According to ensemble Monte Carlo (on r²SCAN's valleys corrected by HSE06), Zn2P2S6 (C2/m) (bands: hse06, direction: fastest, kelvin: 700, field: 100, length: 50) has an electron drift mobility in the field direction from Monte Carlo simulation at 700 K of 52 cm²/(V s).